Simulation summary

| Formula | Symmetry | System | Method | Remark | Binding energy to the dislocation (positive if they attract, Fermi level 0.16 eV above the valence band) [eV] | Binding energy to the dislocation (positive if they attract, Fermi level 0.72 eV above the valence band) [eV] |
|---|---|---|---|---|---|---|
| gallium(III) arsenide | F-43m | As vacancy at the Ga core of the 60° perfect dislocation, Burgers vector 1/2⟨110⟩, line along ⟨110⟩, glide plane (111), core structure: glide set, with a 5/7 ring and a single period, one defect per 16.0 Å of line | r²SCAN | this method missed its lab check in Si; includes the potential of a charged line, which depends on the cell | 1.39 | 2.20 |